{"compound": "gas-phase dipolar dissociation e⁻ + PCl → P⁺ + Cl⁻ + e⁻", "method": "PBE0-D3(BJ)//ωB97X-D3(BJ)", "remark": "not checked against measurements", "thermochemical threshold at 0 K [eV]": 10.47}